First-principles data

Mg₂PtAg₃O₆ (C2/m) / MACE-MPA-0 (machine-learned potential) / Voigt–Reuss–Hill shear modulus: 34.10 GPa / Hill Young's modulus EH: 91.17 GPa / νH: 0.337 / polycrystalline longitudinal sound velocity: 4.434 km s⁻¹ / S-wave velocity of the polycrystalline material: 2.199 km s⁻¹ / ΘD (elastic): 312.4 K
ZrTiAs₂Te₂ (Imm2), neutral Te(Ti), calculated in a cell of 30 atoms / mTASK / DOS within ~0.4 eV of EF: 0.238 states/eV per atom